Calculated properties

Cs3NbSe4 (Pnma)
functional: r²SCAN+rVV10
distance to the next valence band: 0.00 eV